{"formula": "UTe4Br5", "sg": "P-1", "xc": "HSE", "computed min. direct gap [eV]": 1.92}
{"formula": "ZrP2O7", "sg": "Pnnm", "xc": "HSE", "computed min. direct gap [eV]": 6.07, "computed energy gap including spin-orbit interaction [eV]": 6.07}